{"formula": "solid Sn(C7H11N2)2 (C7H11N2 has SMILES CN(C)Cc1ccc[n-]1)", "case": "molecular crystal, space group P21/c, 4 formula units per primitive cell", "xc": "rev-vdW-DF2", "average Sn-N bond distance [Å]": 2.384, "closest approach of carbon and hydrogen atoms in different molecules [Å]": 2.72, "shortest nonbonded C...C distance between molecules [Å]": 3.36, "shortest nonbonded H...H distance between molecules [Å]": 2.23, "closest approach of tin and carbon atoms in different molecules [Å]": 3.84}